formula, symmetry, case, theory, remark, result
In5Sn, "R32, No. 155", "+2% (0001) biaxial strain, out-of-plane dimension fixed", GGA-PBEsol, doubtful, energy relative to the unstrained cell 5.542 meV/atom
GeSiO4, Cmmm, -2% uniaxial strain along [001], PET-OMat-S (machine-learned potential), -, "energy relative to the unstrained cell 5.356 meV/atom; uniaxial stress, positive in tension -9.813 GPa"
GeMgO6SiZn, "R3, No. 146", +3% (0001) biaxial strain, rigid-ion Morse (force field), -, "energy relative to the unstrained cell 24.99 meV/atom; mean in-plane stress, positive in tension 13.45 GPa"
stishovite (SiO2), P42/mnm, -2.4% uniaxial strain along [110], GGA-PBEsol, -, "energy relative to the unstrained cell 9.020 meV/atom; uniaxial stress, positive in tension -15.21 GPa"
carborundum (SiC), "P3m1, No. 156", "+1.5% (0001) biaxial strain, out-of-plane dimension fixed", EDIP (force field), -, "energy relative to the unstrained cell 8.163 meV/atom; mean in-plane stress, positive in tension 8.251 GPa"
ordered Sc0.75Al0.25N, "R-3m, No. 166", -0.75% (10-10) biaxial strain, PET-MAD-S 1.6+D3(BJ) (machine-learned potential), -, "energy relative to the unstrained cell 1.897 meV/atom; mean in-plane stress, positive in tension -3.955 GPa"
Cd2HgMg2Se5, "P3m1, No. 156", +1.5% (11-20) biaxial strain, MACE-MPA-0 (machine-learned potential), -, "energy relative to the unstrained cell 2.542 meV/atom; mean in-plane stress, positive in tension 0.940 GPa"
BiCl6Li, "R-3, No. 148", "ε = +2% along [0001], all other strain components zero", GGA-PBE, -, "energy relative to the unstrained cell 0.609 meV/atom; uniaxial stress, positive in tension 0.510 GPa"